First-principles data

Task: estimate the optB88-vdW//rev-vdW-DF2 result for the reaction Si(CH3)2(N(C(CH3)(NCH3))(CH3))* → Si(CH3)(N(C(CH3)(NCH3))(CH3))* + CH3* on Ru(0001) (remark: the same calculation in rev-vdW-DF2 missed its lab check).
Answer: activation energy from the adsorbed reactant 0.47 eV

Q: What does detailed balance with unit sticking on RPBE//rev-vdW-DF2 give for single-atom F adsorbate on the mixed Al+Co termination of CoAl(110) (remark: the same calculation in rev-vdW-DF2 missed its lab check on binding energies)?
A: The log10 of the desorption rate constant in s⁻¹ at 200 °C is -29.8, the log10 of the desorption rate constant in s⁻¹ at 300 °C is -22.1 and the log10 of the desorption rate constant in s⁻¹ at 400 °C is -16.7.

Task: estimate the vdW-DF2 result for AlCl3 adsorbed on Cu(100), with half a layer of Cl in fourfold hollows (c(2×2)) (coverage 0.99 per nm², intact) (remark: not checked against measurements; may include a relaxation of the slab itself).
Answer: adsorption energy E_ads, with ½ E(Al2Cl6) as the adsorbate reference -0.08 eV

Task: estimate the B2GP-PLYP-D3(BJ)//ωB97X-D3(BJ) result for the gas-phase dissociative electron attachment e⁻ + 2-C5F8 → C2F5 + CF3CC⁻ (parent molecule: octafluoro-2-pentyne) (remark: not checked against measurements).
Answer: reaction threshold energy from thermochemistry at 0 K 1.20 eV

Q: What does rev-vdW-DF2 give for Ti(CH3CH(CH3)O)(CH3C(CH3)O) adsorbed on Si/Ti-terminated Ti5Si3(0001) (remark: this method missed its lab check; the program warned about an electronic state)?
A: The formation energy taking Ti(s), CH4(g), H2O(g) and H2(g) as the reference states is -0.22 eV.

Q: What does PBEsol give for the band of the rock of SiH3 bonded to Si (2 modes per cell) at the reacting site before the step SiH3* → SiH* + H2(g) (at two bonded surface atoms (Si-SiH3 and Si-H)) on otherwise H-covered Si(110) (1.3 nm² cell) (remark: not checked against measurements; rough, from few k-points)?
A: The in-plane IR intensity per cell (x + y) is 2.9 km/mol.

Q: What does PBEsol give for ZrO2 with the monoclinic P21/c structure and dual cation substitution by Y (3.12%) and V (3.12%) (cell and ions relaxed to zero stress, single Zr30YVO64 SQS cell)?
A: The one third of the trace of the static dielectric tensor at fixed strain is 22.1, the lowest principal low-frequency permittivity at constant strain, electronic plus ionic is 17.6, the intermediate principal static κ at fixed strain is 23.2 and the highest principal static relative permittivity at constant strain is 25.6.

Task: estimate the PBE0-D3(BJ)//ωB97X-D3(BJ) result for the gas-phase dissociative electron attachment e⁻ + disilazane → SiH3NH⁻ + SiH3 (remark: not checked against measurements).
Answer: reaction threshold energy from thermochemistry at 0 K 2.55 eV

Q: What does r2SCAN give for the W adatom on bcc W(321) (ideal cut) (remark: this method missed its lab check)?
A: The migration energy along [-111] is 0.97 eV and the E_f + E_m for diffusion parallel to [-111] is 1.78 eV.

Q: What does ωB97X-D3(BJ) give for gaseous W(CO)2(N2)⁻ (doublet, anion of: dicarbonyl(dinitrogen)tungsten)?
A: The W–C distance (center to ligand) is 1.903 Å, the W–N distance (center to ligand) is 1.970 Å, the C-W-C bond angle is 83 ° and the C–W–N angle is 89 °.

Task: estimate the HSE06 on r2SCAN geometries result for an O atom (bonded to 4 In; 2.87 Å from the defect) at an O vacancy holding two H (charge +2; as one H on metal and a hydroxyl; the missing O was bonded to 3 In and 1 Ga; nearest metals Ga at 1.8 Å, In at 2.3 Å, In at 2.3 Å, In at 2.3 Å and In at 3.5 Å) in amorphous In-Ga-Zn-O (In:Ga:Zn = 5:1:3) (remark: such values missed their lab check; a learned potential made the glass).
Answer: ¹⁷O C_Q 2.38 MHz

Task: estimate the transition-state theory on optB88-vdW//r2SCAN+rVV10 result for the reaction MoOCl4 → MoCl4* + O* at a full inhibitor layer of butanethiol (bound by BuSH → C4H9S* + ½ H2; 5.9 per nm²) on bare Mo(110) (1.54 nm² cell, gas at 10 Pa) (remark: not checked against measurements; each molecule is taken to wait as the bound ion; from a constrained structure, not a true saddle; the adsorbed precursor is ionized, so this holds only at about one per cell; the inhibitors move aside, over an unknown barrier; the product can fall back, so it assumes a further step that takes 1 s; the top may be a constrained point on the way into the layer; with estimated vibrations).
Answer: base-10 logarithm of the per-site net rate in s⁻¹ at 250 °C, assuming no competing reactions -4.6, base-10 logarithm of the per-site net rate in s⁻¹ at 400 °C, assuming no competing reactions -4.0 and base-10 logarithm of the per-site net rate in s⁻¹ at 550 °C, assuming no competing reactions -5.4

Q: What does r2SCAN-D4//ωB97X-D3(BJ) give for gas-phase negative ion formation via e⁻ + TaF2Cl2 → TaFCl2 + F⁻ (remark: not checked against measurements; a ground state's spin is unsure)?
A: The reaction threshold energy from thermochemistry at 0 K is 2.68 eV.

Task: estimate the r2SCAN+rVV10 result for the ligand transfer O* + SOCl2 → O-SOCl* + Cl*, which hands Cl to a top Y atom (originally bonded to 5 O) on bare bixbyite Y2O3(111) (1.94 nm² cell).
Answer: interatomic Cl-Y distance in the activated complex (bond made by the reaction) 2.74 Å, interatomic S-O distance in the activated complex (bond made by the reaction) 1.69 Å, r(S-Cl) at the TS, bond broken 2.52 Å and lower bound on the magnitude of the transition-state imaginary frequency 90 cm-1

Q: What does r2SCAN+rVV10//rev-vdW-DF2 give for H atom transfer from adsorbed SiHI to the Si-terminated NbSi2(10-12) surface, leaving SiI* (remark: the same calculation in rev-vdW-DF2 missed its lab check)?
A: The activation energy from the adsorbed reactant is 0.03 eV.

Task: estimate the rev-vdW-DF2 result for the decomposition of adsorbed Si(CH3)2(OC(CH3)(CHC(CH3)(O))) to adsorbed acetylacetonate and adsorbed Si(CH3)2 on Co(0001) (acac: acetylacetonate) (remark: not checked against measurements).
Answer: surface reaction energy ΔE, each adsorbate in its own cell 0.11 eV

Q: What does dielectric-dependent range-separated hybrid r2SCAN give for a vacancy of Zr in free-standing monolayer ZrNCl (β) (remark: such values missed their lab check)?
A: The (+/2+) double donor level above the valence band is 0.95 eV, the (+/2+) double donor level below the conduction band is 2.93 eV, the (+2/+1) transition level referenced to vacuum is -7.02 eV, the (0/+) donor level above the valence band is 1.52 eV, the (0/+) donor level below the conduction band is 2.36 eV and the (+1/0) transition level referenced to vacuum is -6.45 eV.

Task: estimate the scalar-relativistic r2SCAN result for a free pair of neutral calcium and ruthenium atoms (lowest state identified, spin-unrestricted SCF).
Answer: ⟨S²⟩ value at R = 0.25 Å 2.06, ⟨S²⟩ value at R = 0.3 Å 2.01, ⟨S²⟩ value at R = 0.35 Å 6.01, ⟨S²⟩ value at R = 0.4 Å 2.01, ⟨S²⟩ value at R = 0.45 Å 0.00 and ⟨S²⟩ value at R = 0.5 Å 0.00

Q: What does r2SCAN ΔSCF on r2SCAN+rVV10 geometries give for a C atom (bonded to 2 H, C and S) of intact adsorbed EtSH on hydroxylated monoclinic HfO2(-111), with 2.3 terminal OH and 2.3 bridging OH per nm² (coverage 0.76 per nm²) (remark: not checked against measurements)?
A: The core-level C 1s binding-energy shift (relative to C bonded to 2 H, C and S in gaseous EtSH) is -1.09 eV, the initial-state part of the C 1s shift (relative to C bonded to 2 H, C and S in gaseous EtSH) is 0.21 eV and the final-state (screening) part of the C 1s shift (relative to C bonded to 2 H, C and S in gaseous EtSH) is -1.30 eV.

Task: estimate the r2SCAN+rVV10 result for interstitial H near the interface of amorphous HfO2 on monolayer MoS2 (0.2 Å into the amorphous HfO2 from interface 1, bonded to 1 O at charge +1, bonded to 1 Hf at charge -1, Fermi level at the VBM of monolayer MoS2, against H2 molecules) (remark: one site in one model; not checked against measurements).
Answer: formation energy of the +1 charge state -2.14 eV and formation energy of the -1 charge state 2.43 eV

Task: estimate the PBEsol result for the band of the rock of SiH2 bonded to I and O (mixed with the skeletal bend at SiH2 bonded to I and O; twist of SiH2 bonded to I and O; one mode per cell) at the reacting site after the step O-H* + SiH2I2 → O-SiH2I* + HI on a-SiO2 surface at a coverage of 4.1 OH/nm² (lateral cell size 1.5 nm²) (remark: not checked against measurements; one small patch, and a learned potential made the glass; the product may have lower forms).
Answer: IR intensity per cell with the field normal to the surface 2.2 km/mol

Task: estimate the HSE06 result for a Rh-for-Si substitution in zinc-blende SiGe (ordered compound, not a random alloy, M_tot(q = +1) = 0 μB, M_tot(q = 0) = 1 μB) (remark: the same atoms are lower as another defect).
Answer: configuration-coordinate difference ΔQ between the q = +1 and q = 0 equilibrium geometries 2.87 amu^½ Å and largest shift in atomic position between the relaxed +1 and 0 charge states 0.14 Å

Task: estimate the optB88-vdW//rev-vdW-DF2 result for the reaction CH3CHCHC(CH3)O* → CH3CCHC(CH3)O* + H* on Co/Si-terminated CoSi(100) (remark: the same calculation in rev-vdW-DF2 missed its lab check).
Answer: activation energy from the adsorbed reactant 1.01 eV and apparent activation barrier, referenced to the gas-phase reactant -1.18 eV

Q: What does r2SCAN+rVV10 give for the reaction O-H* + MoO2Cl2 → O-MoO2Cl* + HCl at a full inhibitor layer of 3-hexyne (bound by hexyne + H* → C6H11*; 2.7 per nm²), less one molecule per cell, on amorphous TiO2 with 4.1×10¹⁴ OH/cm² (lateral cell area: 1.46 nm²) (remark: not checked against measurements; one patch of a glass that a learned potential made; the separated products may be too high)?
A: The overall energy change of reaction from isolated reactants to isolated products is -0.45 eV.

Task: estimate the HISS result for defect-free O site near the all-amorphous interface of HfO2 on In2O3 (0.7 Å into the amorphous HfO2 from interface 2, total charge +1, reaction: O-H → H on another O, sought towards the channel's middle) (remark: one path at one site in one model; not checked against measurements).
Answer: E_a,fwd 0.84 eV, reverse reaction barrier 1.16 eV and reaction energy ΔE_r (E_FS − E_IS) -0.33 eV

Task: estimate the HSE06 on r2SCAN+rVV10 geometries result for Fe in place of Ti at the 180° domain wall on (100) in tetragonal PbTiO3 (with a and b clamped to SrTiO3, charge -1, defect at (0.5, 0.5, 0.5) of the non-polar parent's cell, one defect per 65 Å² of wall, wall moving held flat) (remark: not checked against measurements; may not be converged with the cell's length).
Answer: domain-wall propagation barrier in the absence of the defect, at equal wall area 0.402 eV

Q: What does r2SCAN+rVV10 give for a T-phase (P42/nmc) HfO2 (101) film with 6 layers of metal ions and vacuum on both sides (indexed to lattice parameters 3.6, 3.6 and 5.2 Å, clean slab, each 45 Å² surface cell containing 1 O vacancy and 1 Ca on outermost-layer Hf sites) (remark: not checked against measurements; includes the doped film's leaving its phase)?
A: The solution energy (taking up rock-salt CaO and giving off monoclinic HfO2) is -2.439 eV per Ca and the change in the vacuum level difference across the slab relative to the undoped slab (surface closer to the dopants minus surface farther away) is 1.62 eV.

Task: estimate the rev-vdW-DF2 result for SiH3OC(CH3)(CHC(CH3)(O)) adsorbed at the Co/Si-terminated (110) face of CoSi2 (remark: a lower, chelated state may have been missed; some starts fell apart, so it may be short-lived).
Answer: zero-point energy change on adsorption (ΔZPE) 0 eV, adsorbate net charge from Bader charge analysis -1.39 e, adsorbate-induced work function change, one adsorbate per 1.21 nm² -0.65 eV and ω_max of the adsorbate (harmonic) 3042 cm-1

Task: estimate the PBE0-D3(BJ)//ωB97X-D3(BJ) result for the polar dissociation of an isolated HC3N molecule to NCC⁻ and CH⁺ by electron impact (parent molecule: cyanoacetylene) (remark: not checked against measurements).
Answer: reaction threshold energy from thermochemistry at 0 K 17.34 eV

Task: estimate the r2SCAN result for Pca21-phase Hf0.5Zr0.5O2 doped with 3.12% La and 3.12% Gd (cation-site basis) and containing 1.56% compensating O vacancies (O-site basis) (cell and ions relaxed to zero stress, single Hf15Zr15LaGdO63 SQS cell) (remark: not checked against measurements; 4f levels left out).
Answer: calculated E_g (counting any defect levels) 3.9 eV

Q: What does r2SCAN+rVV10 give for the reaction SiH4(g) → SiH3* + H* (dissociative adsorption; SiH3 goes to the Ge atom and H to the Sn atom) at the two atoms of one dimer (bare Ge and bare Sn) on Ge(001)-(2×1):H surface, apart from the reacting sites (2.56 nm² slab cell) (remark: not checked against measurements)?
A: The adsorption energy before reaction, E(adsorbed) − E(separated) is -0.30 eV and the energy change on going from the separated reactants to the product is -1.33 eV.

Task: estimate the PBEsol result for monoclinic (P21/c) ZrO2 with V on 12.5% of the cation sites and N on 6.25% of the anion sites (stress-free, one quasi-random Zr28V4O60N4 cell) (remark: not checked against measurements).
Answer: shortest pseudocubic lattice parameter 5.105 Å, median of the three pseudocubic lattice parameters 5.150 Å and pseudocubic long-axis length 5.332 Å